According to r2SCAN, tetragonal ScMg5Ag4 (space group P4/mmm) has an average Sc Bader charge of 0.77 e, an average Mg Bader charge of 1.16 e and an average Ag Bader charge of -1.64 e.
At the r2SCAN level, tetragonal NiPd2Al3 (space group P4/mmm) shows an average Ni Bader charge of -1.79 e, an average Pd Bader charge of -1.80 e and an average Al Bader charge of 1.80 e.
At the r2SCAN+rVV10 level, KTl2SrBr5 (space group Cmc21) shows an average K Bader charge of 0.83 e, an average Tl Bader charge of 0.69 e, an average Sr Bader charge of 1.58 e and an average Br Bader charge of -0.76 e.
At the r2SCAN+rVV10 level, K3Pb2NpTe6 (space group C2/m) shows an average K Bader charge of 0.79 e, an average Pb Bader charge of 0.79 e, an average Np Bader charge of 1.72 e and an average Te Bader charge of -0.94 e.
According to r2SCAN, rhombohedral BiScS3 (space group R3c) has an average Bi Bader charge of 1.43 e, an average Sc Bader charge of 1.89 e and an average S Bader charge of -1.11 e.
At the r2SCAN+U level, triclinic BiNiNbO5 (space group P-1) shows an average Bi Bader charge of 1.92 e, an average Ni Bader charge of 1.38 e, an average Nb Bader charge of 2.70 e and an average O Bader charge of -1.20 e.
According to r2SCAN, orthorhombic TlLuSiS4 (space group P212121) has an average Tl Bader charge of 0.72 e, an average Lu Bader charge of 2.02 e, an average Si Bader charge of 2.71 e and an average S Bader charge of -1.36 e.
According to r2SCAN, monoclinic Ni4IrSn (space group C2/m) has an average Ni Bader charge of -0.01 e, an average Ir Bader charge of -0.68 e and an average Sn Bader charge of 0.71 e.